Simulation summary

Crystal	Space group	Theory	Result
CsK₂RbAu₂P₂	Pm, monoclinic	HSE	lattice constant a 6.326 Å; lattice constant b 6.495 Å; lattice constant c 6.425 Å; density 4.960 g/cm³; mean distance to the nearest neighbour 2.917 Å; β of the conventional cell 107.4 °
WGe₂	P6₂22, hexagonal	GGA-PBEsol	volume 14.9 Å³ per atom
HfSiO4	I41/amd	GGA-PBEsol	elastic constant C44 112.2 GPa; highest zone-centre vibration of the computed cell 1017 cm⁻¹; Poisson's ratio (Hill average) 0.296; longitudinal speed of sound in a polycrystal 7.394 km/s; transverse speed of sound in a polycrystal 3.982 km/s; elastic Debye temperature 600.7 K
MnSc₂O	R3m, rhombohedral	HSE	density of states within about 0.2 eV of the Fermi level 0.416 states/eV per atom; spin polarisation near the Fermi level -24.00 %; largest spin moment on one atom 4.134 μB